Task: estimate the r2SCAN result for Ni interstitial in a-ZrO2 (charge +3 e, most stable site in each amorphous cell, cell-averaged) (remark: this method missed its lab check; a learned potential made the glass).
Answer: distance from Ni to its nearest atom 1.83 Å

Task: estimate the PBEsol result for substitutional Ni on the Cu site at the 1/2⟨110⟩ 60° dislocation in Cu (No. 225) (dislocation with b = 1/2⟨110⟩ lying along ⟨110⟩ in the (111) slip plane, defect–image distance 7.6 Å along the line).
Answer: distance from Ni to its nearest atom (in the bulk) 2.51 Å and Löwdin charge of Ni (in the bulk) 0.01 e